Computed values

crystal; symmetry; theory; volume [Å³/atom]
Cu2AlTe3; Cc; r2SCAN+rVV10; 26.2
MnPd6Zn3; P21/m; r2SCAN; 14.3
Pd12Pt5Ag; C2/m; r2SCAN; 15.1
Sr2Ni4InGe3; P-4m2; r2SCAN; 18.0